DFT results

Formula & Case & Method & Hirshfeld spin population on the CH group & Hirshfeld spin population on the O atom \\
\hline
gaseous OiPr & name: isopropoxyl radical & ωB97X-D3(BJ) & 0.07 & 0.82 \\